Within ωB97M-V/SMD//B3LYP-D4, the aqueous SiH2(GeH3)-GeH3 + HF + H3O⁺ reaction (Si–Ge cleavage, SiGe cluster model) (3 further explicit waters, etchant at 1 mol/L, its parts already together, associative path) (remark: this method missed its lab check; ωB97M-V's barriers for Ge and SiGe are far above those from measured etch rates) is found to have a gas-phase electronic part of the Gibbs energy barrier at 25 °C of 183.1 kJ/mol, a continuum solvation part of the Gibbs energy barrier at 25 °C of -119.9 kJ/mol, a zero-point part of the Gibbs energy barrier at 25 °C of 14.3 kJ/mol, a thermal enthalpy part of the Gibbs energy barrier at 25 °C of 1.4 kJ/mol and an entropic (-TΔS) part of the Gibbs energy barrier at 25 °C of 49.9 kJ/mol.